Simulation summary

first activated complex formed as HCl splits the tantalum–oxygen bond of TaO(OH)2-OTaO(OH)2 (a cluster mimicking Ta2O5) in aqueous solution, 3 further explicit waters, etchant at 1 mol/L, its parts already together, a path on which the metal first binds the new group; at this point: Ta-Cl forms by ωB97M-V/SMD//B3LYP-D4 -> WBI of the Ta–O bond to the leaving group 0.51, intrinsic atomic orbital partial charge on the central tantalum atom 1.94 e, intrinsic atomic orbital (IAO) charge of the departing oxygen -0.81 e, Ta-Cl Wiberg bond order (forming bond) 0.06
dissociative electron ionisation of an isolated TeS2 molecule into TeS⁺, atomic sulfur and 2 outgoing electrons by B2GP-PLYP-D3(BJ)//ωB97X-D3(BJ) (remark: not checked against measurements) -> thermochemical threshold E_th(0 K) 11.13 eV
IrF6(ads) on IrSi(011) (b < a < c setting) with outermost Si layer by RPBE//rev-vdW-DF2 (remark: the same calculation in rev-vdW-DF2 missed its lab check) -> adsorption energy E_ads (negative = bound) -3.42 eV, formation energy relative to Ir(s), HF(g) and H2(g) 2.54 eV
Si(110) covered with hydrogen except at the reacting site, band of the Si-Cl stretch of Cl bonded to Si (one mode per cell) at the reacting site before the step SiH2Cl* → SiH* + HCl(g) (at two bonded surface atoms (Si-SiH2Cl and Si-H)), supercell cross-section 1.3 nm² by DFT-PBEsol -> harmonic wavenumber 521 cm^-1
antipolar orthorhombic (Pbca) ZrO2 with Y on 12.5% of the cation sites and compensating vacancies on 3.12% of the O sites, with the dopants filling adjacent cation planes in turn, normal to the polar phase's a axis, Zr28Y4O62 cell at its equilibrium lattice parameters by r²SCAN+rVV10 -> volume per cation site 34.37 Å^3
AlN(0001) (initially 0.75 ML NH2 + 0.25 ML NH3 filling the Al top sites) with 3.0 Br atoms per nm² in place of NH2, reaction NH2(surface) + 1/2 Br2(g) → Br(surface) + 1/2 N2(g) + H2(g), 1.00 nm^2 surface supercell by HSE06//r²SCAN+rVV10 (remark: not checked against measurements; a rebuilt layer, which a real surface needn't reach; the polar slab has an unscreened field) -> mean ΔE_rxn from zero up to this coverage -0.38 eV
clean Rh(111), surface Rh atom (bonded to 9 Rh, and to B of the adsorbate; 0.1 Å below the adsorbate-free surface's top heavy atom) beside intact adsorbed BCl3, adsorption density 1.01 nm⁻² by r²SCAN on r²SCAN+rVV10 geometries (remark: at best metastable, as a reacted form is lower) -> atoms-in-molecules (AIM) charge on Rh in the ground state -0.17 e, atoms-in-molecules (AIM) charge on Rh with the core vacancy present and its charge counted -0.29 e
the gas-phase dissociative electron attachment e⁻ + MnH(CO)5 → Mn(CO)5 + H⁻ by r²SCAN-D4//ωB97X-D3(BJ) (remark: not checked against measurements) -> thermochemical threshold E_th(0 K) 2.06 eV